Computed values

HSE06 run on Cd3Zn3Se5Te (P3m1), +0.8% biaxial strain in the (0001) plane finished: effective mass of electrons = 0.12 m_0
HSE03 run on cubic strontium stannate, (111) in-plane biaxial strain of +3% finished: effective mass of electrons = 0.21 m_0